{"formula": "Pb2SnClF5", "sg": "P4mm, No. 99", "case": "(110) surface plane", "xc": "HSE06, with the vacuum from r2SCAN+rVV10", "IP (HSE06) [eV]": 6.85, "hybrid-functional (HSE06) electron affinity at the most stable facet [eV]": 3.12}
{"formula": "Mg3As2", "sg": "P-4m2, No. 115", "experiment": "Mg3As2 (phase not stated): formation enthalpy -371.5 kJ/mol, or -0.7701 eV/atom (298 K)", "xc": "r2SCAN meta-GGA", "formation energy per atom [eV per atom]": -0.72}